Simulation summary

r²SCAN+rVV10 predicts that one H2 molecule in Ta$_2$O$_5$ with an amorphous structure (saddle-point configuration at one amorphous cell's Ta5O5 ring bottleneck, nearest atom 1.48 Å from the center in the gas-free matrix, minimum penetrant–matrix distance H–O 2.12 Å) (remark: a learned potential made the glass) has a Bader charge of the molecule of -0.01 e, a bond length in the molecule of 0.735 Å, a largest displacement of an atom of the glass of 0.87 Å and a strain energy of the glass of 0.45 eV. r²SCAN+rVV10 predicts that one NO molecule in hydrogenated amorphous carbon (a-C:H) with 36% H (modelled as C96H54) (at one cell's lowest site, centred 2.64 Å from the nearest atom of the undisturbed glass, closest contact N to H 2.37 Å, at rest) (remark: the glass is a bond-switching model; the search can miss sites where the gas takes an electron or reacts) has a Bader charge of the molecule of -0.07 e, a share of the free molecule's spin that stays on it of 1, a bond length in the molecule of 1.171 Å, a largest displacement of an atom of the glass of 0.01 Å and a strain energy of the glass of 0.00 eV. r²SCAN+rVV10 gives one HF molecule in amorphous Si4O5N2 (at one cell's lowest site, centred 2.47 Å from the nearest atom of the undisturbed glass, closest contact H to O 1.61 Å, at rest) (remark: a learned potential made the glass; for the intact gas, which may also react with the glass) a Bader charge of the molecule of -0.05 e, a bond length in the molecule of 0.957 Å, a largest displacement of an atom of the glass of 0.05 Å and a strain energy of the glass of 0.07 eV. r²SCAN+rVV10 gives one CO molecule in amorphous SiCN:H with a hydrogen content of 21 at.% (simulation cell Si$_{46}$N$_{32}$C$_{26}$H$_{28}$) (static geometry at the minimum-energy site of one simulation cell, centre 2.15 Å from the closest atom of the guest-free glass, closest contact O···H = 2.08 Å) (remark: the glass is a bond-switching model; for the intact gas, which may also react with the glass) a Bader charge of the molecule of -0.08 e, a bond length in the molecule of 1.139 Å, a largest displacement of an atom of the glass of 0.19 Å and a strain energy of the glass of 0.05 eV. r²SCAN+rVV10 predicts that one NO molecule in densified amorphous SiO2 (at one cell's bottleneck, in a ring of 8 Si and 8 O atoms, centred 1.68 Å from the nearest atom of the undisturbed glass, closest contact N to O 2.36 Å, at the transition state) (remark: the glass is a bond-switching model; the search can miss sites where the gas takes an electron or reacts; a lower path may be missing) has a Bader charge of the molecule of -0.05 e, a share of the free molecule's spin that stays on it of 0.95, a bond length in the molecule of 1.167 Å, a largest displacement of an atom of the glass of 1.01 Å, a strain energy of the glass of 0.67 eV and a strain energy that stays once the gas is removed of 0.08 eV. r²SCAN+rVV10 gives one H2 molecule in organosilicate glass (SiCOH) with CH3/Si = 2/3 (Si$_{27}$C$_{18}$O$_{45}$H$_{54}$ model) (static geometry at the minimum-energy site of one simulation cell, centre 2.69 Å from the closest atom of the guest-free glass, closest contact H···H = 2.53 Å) (remark: the glass is a bond-switching model) a Bader charge of the molecule of 0.00 e, a bond length in the molecule of 0.746 Å, a largest displacement of an atom of the glass of 0.07 Å and a strain energy of the glass of 0.00 eV. r²SCAN+rVV10 gives one HCl molecule in amorphous SiCN:H with a hydrogen content of 39 at.% (simulation cell Si$_{36}$N$_{22}$C$_{28}$H$_{54}$) (static geometry at the minimum-energy site of one simulation cell, centre 2.37 Å from the closest atom of the guest-free glass, closest contact H···N = 2.00 Å) (remark: the glass is a bond-switching model; for the intact gas, which may also react with the glass) a Bader charge of the molecule of -0.04 e, a bond length in the molecule of 1.326 Å, a largest displacement of an atom of the glass of 0.24 Å and a strain energy of the glass of 0.09 eV. r²SCAN+rVV10 predicts that one CO2 molecule in organosilicate glass (SiCOH) with 25% of its bridges as Si-CH$_2$-Si (Si$_{32}$C$_{16}$O$_{48}$H$_{32}$ model) (static geometry at the minimum-energy site of one simulation cell, centre 3.02 Å from the closest atom of the guest-free glass, closest contact O···H = 2.64 Å) (remark: the glass is a bond-switching model) has a Bader charge of the molecule of -0.02 e, a longest bond length in the molecule of 1.169 Å, a largest displacement of an atom of the glass of 0.08 Å and a strain energy of the glass of 0.00 eV. r²SCAN+rVV10 gives one HF molecule in amorphous SiC:H dielectric whose H atomic fraction is 42% (represented by Si$_{40}$C$_{44}$H$_{60}$) (transition state with a closest contact of 1.30 Å between two H atoms, at the bottleneck of one cell, centered 1.68 Å from the nearest atom of the glass before insertion) (remark: the glass is a bond-switching model) a Bader charge of the molecule of -0.08 e, a bond length in the molecule of 0.957 Å, a largest displacement of an atom of the glass of 0.53 Å and a strain energy of the glass of 0.27 eV. r²SCAN+rVV10 gives one CO2 molecule in a-SiO$_2$ with OH:Si = 1:6 (Si$_{36}$O$_{75}$H$_6$ cell) (TS geometry at one supercell's bottleneck, centred 2.14 Å from the nearest atom of the empty host, with a closest O–H contact of 1.83 Å) (remark: the glass is a bond-switching model; a lower path may be missing) a Bader charge of the molecule of -0.02 e, a longest bond length in the molecule of 1.174 Å, a largest displacement of an atom of the glass of 0.89 Å, a strain energy of the glass of 0.39 eV and a strain energy that stays once the gas is removed of 0.04 eV. r²SCAN+rVV10 gives one CH4 molecule in Si$_{28}$B$_6$P$_4$O$_{75}$ model of BPSG with three B and two P for every 14 Si (TS geometry at one supercell's bottleneck, centred 2.88 Å from the nearest atom of the empty host, with a closest H–O contact of 2.45 Å) (remark: the glass is a bond-switching model; bonds of the glass change; the gas only turns or shifts at the saddle; counted from a lower form of the glass) a Bader charge of the molecule of 0.01 e, a longest bond length in the molecule of 1.091 Å, a largest displacement of an atom of the glass of 1.32 Å and a strain energy of the glass of 1.19 eV. r²SCAN+rVV10 predicts that one NH3 molecule in H-free amorphous silicon oxycarbide with 9 at.% C (Si$_{42}$C$_{10}$O$_{64}$ model) (at one cell's bottleneck, in a ring of 9 Si, 2 C and 7 O atoms, centred 1.71 Å from the nearest atom of the undisturbed glass, closest contact N to Si 1.90 Å, at the transition state) (remark: the glass is a bond-switching model; for the intact gas, which may also react with the glass) has a Bader charge of the molecule of 0.04 e, a longest bond length in the molecule of 1.026 Å, a largest displacement of an atom of the glass of 0.75 Å and a strain energy of the glass of 1.73 eV. r²SCAN+rVV10 gives one HF molecule in amorphous SiBCN network in which 8% of the atoms are hydrogen (simulation cell Si$_{28}$B$_{24}$N$_{54}$C$_8$H$_{10}$) (static geometry at the minimum-energy site of one simulation cell, centre 1.91 Å from the closest atom of the guest-free glass, closest contact H···N = 1.51 Å) (remark: the glass is a bond-switching model; for the intact gas, which may also react with the glass) a Bader charge of the molecule of -0.11 e, a bond length in the molecule of 1.023 Å, a largest displacement of an atom of the glass of 0.29 Å and a strain energy of the glass of 0.15 eV. r²SCAN+rVV10 gives one NH3 molecule in amorphous SiOCN with 11% H (modelled as Si40O40N18C10H14) (at one cell's bottleneck, in a ring of 7 Si, 2 N and 5 O atoms, centred 1.31 Å from the nearest atom of the undisturbed glass, closest contact H to O 1.53 Å, at the transition state) (remark: the glass is a bond-switching model) a Bader charge of the molecule of 0.03 e, a longest bond length in the molecule of 1.027 Å, a largest displacement of an atom of the glass of 1.84 Å and a strain energy of the glass of 2.81 eV. r²SCAN+rVV10 gives one CO molecule in OSG network (SiCOH) of composition Si$_{30}$C$_{10}$O$_{55}$H$_{30}$ with a third as many CH3 groups as silicon atoms (static geometry at the minimum-energy site of one simulation cell, centre 2.81 Å from the closest atom of the guest-free glass, closest contact C···H = 2.87 Å) (remark: the glass is a bond-switching model) a Bader charge of the molecule of -0.01 e, a bond length in the molecule of 1.137 Å, a largest displacement of an atom of the glass of 0.22 Å and a strain energy of the glass of 0.01 eV. r²SCAN+rVV10 predicts that one Cl2 molecule in phosphosilicate glass with one P to eight Si (modelled as Si32P4O74) (at one cell's lowest site, centred 2.67 Å from the nearest atom of the undisturbed glass, closest contact Cl to O 2.84 Å, at rest) (remark: the glass is a bond-switching model) has a Bader charge of the molecule of 0.00 e, a bond length in the molecule of 1.970 Å, a largest displacement of an atom of the glass of 0.20 Å and a strain energy of the glass of 0.12 eV. r²SCAN+rVV10 predicts that one triplet O2 molecule in amorphous Al2SiO5 (at one cell's lowest site, centred 2.38 Å from the nearest atom of the undisturbed glass, closest contact O to Al 2.54 Å, at rest) (remark: a learned potential made the glass; bonds of the glass change; the search can miss sites where the gas takes an electron or reacts; counted from a lower form of the glass) has a Bader charge of the molecule of -0.09 e, a share of the free molecule's spin that stays on it of 0.97, a bond length in the molecule of 1.228 Å, a largest displacement of an atom of the glass of 0.65 Å and a strain energy of the glass of 0.20 eV. r²SCAN+rVV10 predicts that one H2 molecule in amorphous Si$_{44}$N$_{62}$H$_{26}$ (a model of SiN:H at 20 at.% H concentration) (at one cell's bottleneck, in a ring of 10 Si and 10 N atoms, centred 1.68 Å from the nearest atom of the undisturbed glass, closest contact H to H 1.94 Å, at the transition state) (remark: the glass is a bond-switching model) has a Bader charge of the molecule of -0.01 e, a bond length in the molecule of 0.740 Å, a largest displacement of an atom of the glass of 0.28 Å and a strain energy of the glass of 0.11 eV.